Calculations on an O atom (bonded to 2 Hf at 1.95 to 2.06 Å with an angle of 107°; 2.0 Å from the defect's centre; 3.1 Å into the amorphous HfO2 from the SiO2/HfO2 interface nearest the channel's upper face) at an O vacancy (charge +2; 4.5 Å into the amorphous HfO2 from the SiO2/HfO2 interface nearest the channel's upper face) in a stack of HfO<sub>2</sub>/SiO<sub>2</sub> on a (001)-oriented silicon substrate with r2SCAN ΔSCF on HSE06 geometries (remark: atoms' shifts narrowly missed their lab check; one small model of the interface; includes a wider rearrangement of the stack; a final state kept from drawing electrons into an empty level; includes this model's interface dipole) yield a ΔBE of O 1s (reference: mean line inside the a-SiO<sub>2</sub> on top of the channel, defect absent) of -2.16 eV.

Calculations on an ordered alloy with Ca on 1 of 16 W sites in W (Im-3m) (neutral W15Ca cell of symmetry Pm-3m) with DFT-r2SCAN yield an average lattice parameter a referred to the host unit cell of 3.186 angstrom.

With RPBE//rev-vdW-DF2, we obtain for adsorbed OH splitting into H* and O* on the Al/Rh-terminated RhAl (110) facet precovered with 8.9 O per nm² (surface cell area 1.01 nm²) (remark: not checked against measurements; the surface itself rearranges; the layer rearranges into a higher form than its reference, and a lower one may exist; may include a further rebuilding of the surface) an energy of reaction with all species adsorbed separately of 0.75 eV.

With LAK ΔSCF on r2SCAN geometries, we obtain for a Ti atom (bonded to 4 N at 2.02 to 2.10 Å and 1 O at 2.35 Å; 2.2 Å from the defect's centre; in the electrode's outer plane) at an N vacancy (in the electrode's outer plane) in a stack of TiN(001)–monoclinic HfO<sub>2</sub>(010)–TiN(001) sandwich structure (remark: atoms' shifts narrowly missed their lab check; one small model of the interface; the stack has a lower, rebuilt form) a Ti 2p3/2 BE (vs. E<sub>F</sub>, calibrated to one measured line) of 454.62 eV and a Ti 2p core-electron binding energy (CEBE) minus its mean inside the electrode without the defect of -0.34 eV.

Calculations on Br interstitial migration in tetragonal germanium(IV) oxide (path: the lowest for long-range travel, charge -1) with DFT-r2SCAN (remark: a rival form or path lies close; not checked against measurements) yield an energy barrier to migration with the cell volume changed hydrostatically by -1.5% of 1.075 eV, an energy barrier to migration with the cell volume changed hydrostatically by +1.5% of 1.055 eV, an activation energy for migration under +2% biaxial strain in the (001) plane of 0.659 eV, an E<sub>m</sub> under [100] uniaxial stress at -1% strain (most favourable orientation) of 1.149 eV and an E<sub>m</sub> under [100] uniaxial stress at +1% strain (most favourable orientation) of 1.078 eV.

With LAK on r2SCAN geometries, we obtain for wurtzite CdS (P63mc) with Cl on 2.78% of the S sites (5.5×10²⁰ cm⁻³) (periodic array of neutral dopants, at the undoped r2SCAN+rVV10 lattice, no spin-orbit coupling) (remark: not checked against measurements) a Fermi level position above the conduction band edge of the undoped host in the rigid-band approximation (RBA) at the same electron count of 0.887 eV and a rigid-band DOS at E<sub>F</sub> of the host at the same n-type carrier concentration of 1.3e+21 per eV per cm³.

Calculations on Mg-doped GaAlAs<sub>2</sub> (P-4m2, 1.4×10²¹ cm⁻³, 12.5% of Ga sites substituted) (ordered-alloy model without spin-orbit coupling, periodic arrangement of neutral dopant atoms, undoped bulk r2SCAN cell dimensions) with HSE06 on r2SCAN geometries (remark: not checked against measurements) yield a shift of the lowest split CBM level upon doping of 0.041 eV, a spectral weight carried by the lowest level arising from the conduction-band-edge splitting of 49 %, a conduction band edge shift ΔE<sub>c</sub> on doping (second-lowest split level) of 0.433 eV and a spectral weight of the first excited sublevel of the split conduction band minimum (CBM) of 38 %.

With r2SCAN + T-matrix and Boltzmann transport, we obtain for Sr on Si's site in diamond cubic Si (Fd-3m) (charge +1, 1 unpaired electron, Sr relaxed off the site, no free-carrier scattering, 1e20 defects/cm³) (remark: this method missed its lab check on dopants that give free carriers; leaves out scattering by the defect's spin or reorientation; rough, as its spin state depends on the k-points; rough, as an atom is too loosely held to be harmonic) an average phonon-defect scattering rate at 1 THz due to the mass difference only of 0.13 ns⁻¹, an average phonon-defect scattering rate at 1.5 THz due to the mass difference only of 0.83 ns⁻¹, an average phonon-defect scattering rate at 2 THz due to the mass difference only of 3.8 ns⁻¹, an average phonon-defect scattering rate at 3 THz due to the mass difference only of 99 ns⁻¹, an average phonon-defect scattering rate at 4 THz due to the mass difference only of 93 ns⁻¹ and an average phonon-defect scattering rate at 6 THz due to the mass difference only of 48 ns⁻¹.

Calculations on the aqueous conversion of [Sr(C2O4)(OH)(H2O)5]⁻ (distorted dodecahedral, singlet, ligand bound by 2 carboxyl O) to [Sr(C2O4)(OH)(H2O)4]⁻ (capped trigonal prismatic, singlet, ligand bound by 2 carboxyl O) (balanced by liquid water; ligand, in any protonation state: oxalate) with ωB97M-V/SMD//B3LYP-D4 with no outer waters (remark: not checked against measurements) yield a standard-state Gibbs free energy change (25 °C) of 3.6 kJ/mol.

With DFT-HSE06, we obtain for a Si dangling bond (backed by two O and one Si) with B in place of the Si near the interface of SiO2 on Si(111) (depth in a-SiO<sub>2</sub> = 1.4 Å, relative to interface 1) (remark: one site in one model; one charge is only metastable; includes a wider rearrangement of the stack; its depth differs with its charge; this method missed its lab check) a defect level (+2/0) above E<sub>V</sub> of silicon of -0.80 eV.

Calculations on the homogeneous gas-phase protolytic reaction between TiH<sub>3</sub>Cl and H<sub>2</sub> producing TiH<sub>4</sub> and HCl with CCSD(T)//ωB97X-D3(BJ) (remark: the same calculation in ωB97M-V missed its lab check on transition metals' reaction enthalpies) yield a H(products) − H(reactants) at 298 K of 210.2 kJ/mol.

Calculations on the reaction P2(g) → P2* (adsorption of a growth species) on bare GaP (110) surface (1.25 nm² supercell) with HSE06-D3(BJ)//r2SCAN+rVV10 (remark: its k-points omit Γ, so the gap may be too wide) yield a calculated E<sub>g</sub> of the thin slab (surface states included) before adsorption of 2.34 eV, an E<sub>HOMO</sub> − E<sub>vac</sub> of the slab before adsorption of -6.03 eV, a LUMO of the slab before adsorption vs. vacuum of -3.69 eV, a calculated gap between the highest occupied and lowest unoccupied levels of the slab with the molecule adsorbed of 2.14 eV, a post-adsorption slab HOMO vs. E<sub>vac</sub> of -6.17 eV and an E<sub>LUMO</sub> of the slab after adsorption, referenced to the vacuum level of -4.04 eV.

With HISS, we obtain for a Ga vacancy near the interface of Al2SiO5 on GaN(0001) (6.1 Å into the GaN from interface 1, the Ga face, (0001), of GaN against Al2SiO5, at a site bonded to 4 N, Fermi level at the VBM of GaN, against α-Ga) (remark: one site in one model; a hybrid's energy for a metal is a doubtful reference; not checked against measurements) a defect formation energy in charge state 0 of 8.17 eV, a defect formation energy in charge state -1 of 9.84 eV, a defect formation energy in charge state -2 of 12.14 eV and a defect formation energy in charge state -3 of 14.88 eV.

Calculations on a Ge dangling bond (backed by three Ge) with B in place of the Ge near the interface of HfO2 on Ge(001) (0.6 Å into the Ge from interface 2, the lower (001) face of Ge against HfO2) with HISS (remark: one site in one model; the same calculation in HSE06 missed its lab check) yield a defect level (0/-1) above E<sub>V</sub> of germanium of 0.78 eV.

With DFT-r2SCAN, we obtain for a Zn atom (bonded to 4 O; 2.47 Å from the defect) at an O vacancy holding two H (charge +2; as one H on metal and a hydroxyl; the missing O was bonded to 4 Zn; nearest metals Zn at 1.9 Å, Zn at 2.0 Å, Zn at 2.4 Å, Zn at 2.7 Å and Zn at 3.5 Å) in amorphous GaZnO_x (Ga/Zn = 1/5) (remark: such values missed their lab check; a learned potential made the glass) a ⁶⁷Zn quadrupolar coupling constant C_Q of 28.4 MHz and an electric-field-gradient (EFG) asymmetry η of 0.61.

With LAK with a full core hole on r2SCAN geometries, we obtain for an O atom (neighbours Ga at 1.81 Å (which has 4 O), Ga at 1.92 Å (5 O), In at 2.15 Å (6 O)) in amorphous mixed oxide of indium, gallium and zinc in the atomic proportions 1:4:1 (defect-free, melt-quenched sample 6, broadened by 1 eV, energy scale aligned to the experimental peak of ZnO) (remark: not checked against measurements; a learned potential made the glass) an oxygen K-edge photoabsorption cross section at peak 1 of 3 of 1.21 Mb, an O K-edge absorption cross section at the 2nd of 3 peaks of 0.59 Mb and an O K-edge XANES intensity at the top of peak 3 of 3 (as a cross section) of 0.53 Mb.

With LAK on r2SCAN geometries, we obtain for a Zn atom (bonded to 4 O; to 5 O without the defect; 3.42 Å from the defect) at interstitial H (charge -1; as H on metal; nearest metals Zn at 1.7 Å, Zn at 1.7 Å, Ga at 2.6 Å, Ga at 3.0 Å and Zn at 3.4 Å) in amorphous GaZnO_x (Ga/Zn = 1/1) (remark: such values missed their lab check; a learned potential made the glass; the structure isn't a minimum in HSE06; usually not the lowest form at this charge) a ⁶⁷Zn quadrupolar coupling constant C_Q of 26.2 MHz.

Calculations on SiH2(NEt2)2 adsorbed on Ge(100)-(2×1), with one OH and one H on each dimer, and every OH on the same side of the row (coverage 0.39 per nm², reacted: split into SiC8H22N2O (with OH from the surface, unbound) and H (on Ge), 1 Si-H bond opened) with rev-vdW-DF2//r2SCAN+rVV10 (remark: not checked against measurements; other products may be lower) yield a reactive adsorption energy E<sub>ads</sub> vs. gas-phase adsorbate (more negative = stronger binding) of -1.66 eV.

With r2SCAN+rVV10, we obtain for a shorted thin-film capacitor of wurtzite-structured GaN(0001) with V-terminated VN(111) as top and bottom electrodes (single-domain film of 8 cation layers, rocksalt VN strained to the film lattice) (remark: this method missed its lab check; an interface reacted; carriers spilled into the film in r2SCAN+rVV10, so barriers and fields reflect a pinned band edge, not the interface; includes any change in the interface's bonding) an electron barrier with polarization pointing away from the electrode minus that with it pointing toward the electrode of -2.22 eV and an effective screening length of the electrodes of -0.068 angstrom.

With DFT-r2SCAN, we obtain for Cu at the Σ11 (113) symmetric tilt grain boundary about [1-10] in bcc Mo (most energetically favourable interstice, solute density of one atom per 0.99 nm²) (remark: this method missed its lab check) a dopant or impurity segregation energy, bulk Mo substitutional site as zero (negative if trapped) of -0.53 eV.

Calculations on Be on Ti's site in amorphous Ti35Al15N50 (mean over sites) with DFT-r2SCAN (remark: a learned potential made the glass) yield an atomic magnetic moment of Be of 0 μB and a nearest-neighbor distance of Be of 1.69 angstrom.

Calculations on the recoil ejection of AlO from the surface of O/Al(111) at a coverage of 1.2 atoms/nm² (AlO kicked as a unit along the outward surface normal, shared ligands included, bound by 9 Al-Al and 2 O-Al bonds, Al 0.76 Å below the topmost atom, 0.83 nm² supercell, T = 0 K, one 11.1 eV recoil trajectory) with r2SCAN molecular dynamics yield a potential energy change at 7.67 fs of 0.85 eV, a potential energy change at 15.41 fs of 2.13 eV, a potential energy change at 23.23 fs of 3.07 eV, a potential energy change at 32.59 fs of 3.95 eV, a potential energy change at 42.27 fs of 4.55 eV and a potential energy change at 53.71 fs of 5.27 eV.

Calculations on the reaction 1/2 [Cu(Me-amd)]2(g) + 1/2 H2(g) → Cu(s) + HMe-amd(g) (HMe-amd: N,N'-dimethylacetamidine, Me-amd: N,N'-dimethylacetamidinate) with ωB97M-V with measured sublimation enthalpies (remark: this method missed its lab check) yield a change in enthalpy on reaction, ΔH, at 298 K of -0.65 eV.

Calculations on the vacancy-Ta pair (VO–TaHf) in hafnium zirconate (#7) (chemically ordered alloy, most stable configuration at every charge state) with DFT-HSE06 (remark: not checked against measurements) yield a relaxation volume (charge state +3, electron reservoir at the VBM) of 0.1 Å3, a V<sub>rel</sub> (q = +3, E<sub>F</sub> = CBM) of 5.4 Å3, a dΔE_f/dε for (001) in-plane biaxial strain (positive in tension), q = +3, ε<sub>F</sub> = 0 at the VBM of -77 meV/% and a formation energy strain slope, uniaxial tension ∥ [100], q = +3, E<sub>F</sub> − E<sub>VBM</sub> = 0 of -73 meV/%.

With RPBE//rev-vdW-DF2, we obtain for acac ligand detachment from Ru(acac)3* to give Ru(acac)2* + acac* on Ru(0001) with O preadsorbed at 5.0 × 10¹⁴ atoms/cm² (1.59 nm² cell, acac: acetylacetonate) (remark: the barrier may be far too high, as the path may not begin at the reactant's lowest pose; DFT didn't follow the whole path; the reactant is unbound in this method, so this means little) a forward barrier E<sub>a</sub>,fwd, referenced to the adsorbed reactant of 0.87 eV.

Calculations on a surface F atom (bonded to Zn, and to Al of the adsorbate; 0.1 Å above the adsorbate-free surface's top heavy atom) beside reacted AlCl3 (split into AlCl2 (on F and O) and Cl (on Zn)) on fluorinated wurtzite ZnO(10-10), with 11.9 F per nm² (coverage 0.75 per nm²) with r2SCAN on r2SCAN+rVV10 geometries (remark: the surface is metastable, as it has a lower form; other products may be lower) yield an initial-state Bader charge of F (no core hole) of -0.84 e and a final-state partial charge on F from Bader analysis, including the charge of the core hole of -0.05 e.

Calculations on interstitial Co inside the layer in free-standing monolayer 1T-HfS2 with r2SCAN+rVV10 (remark: the same atoms are lower as another defect; not checked against measurements) yield a binding energy of the free neutral atom to the sheet (positive if bound) of 3.56 eV.

With ωB97X-D3(BJ), we obtain for the gas-phase protolysis TaH3Cp2 + PH3 → TaH2(PH2)Cp2 + H2 a ΔS<sub>rxn</sub> at 298 K and 1 bar of -35.5 J/(mol K) and a change in zero-point energy on reaction of -5.2 kJ/mol.

Calculations on a substitutional Ag impurity at the Si site (AgSi) in low quartz (silicon(IV) oxide) (charge +1, spin 1, about C1 symmetry, nucleus: Ag with 4 O at 1.89 to 2.23 Å, part of the defect, 2.23 Å from the atom with the most spin) with DFT-HSE06 (remark: a lower, rearranged state exists; may be spin-contaminated) yield a ∫(ρ↑ − ρ↓) dV over the atom's Voronoi cell of 0.032 electrons, a l = 0 projected spin population in the atom's PAW sphere of -0.004 electrons, a p-orbital spin population in the atom's PAW sphere of -0.002 electrons and a d-projected spin magnetization within the atom's PAW sphere of 0.043 electrons.

Calculations on Be on Ga's site next to a vacancy of O in β-Ga2O3 (C2/m) (on the Ga site with 6 O neighbours at a mean 2.00 Å and the O site with 3 Ga neighbours at a mean 1.87 Å, net spin 1 μB at charge 0 and 0 μB at charge -1, in a metastable form at charge 0) with r2SCAN + one-dimensional multiphonon theory with HSE06 coupling (remark: one charge is never the lowest (negative U); such values missed their lab check badly, and real capture can be far faster) yield a direct multiphonon-emission cross section for conduction-band electron capture at 300 K, q = 0 of 1e-13 cm².

Calculations on the etch step (*Ge)SiH3 + *Ge-H → *Ge + *Ge + SiH4(g) (SiH4 leaving, with a neighbour's H; once the site has reacted with 2 H2) on (100)-oriented Si<sub>0.5</sub>Ge<sub>0.5</sub> with a 2×1 surface whose dimer atoms each carry one H (Si center with bond distances of 1.48, 1.48 and 1.49 Å to H and 2.39 Å to Ge before reaction, 2.39 Å bond cleaved, 1.22 nm² simulation cell) with HSE06-D3(BJ)//r2SCAN+rVV10 (remark: not checked against measurements; may include the relief of strain in an etched pit; one random arrangement of the alloy) yield a reaction energy with the products still on the surface, before desorption of 0.93 eV.

Calculations on a 6-layer stack of WS2 in AbA CaC AbA BcB AbA BcB stacking (sites lettered from the bottom, anions in capitals) with rev-vdW-DF2 (remark: not checked against measurements) yield a calculated bandgap of 1.04 eV.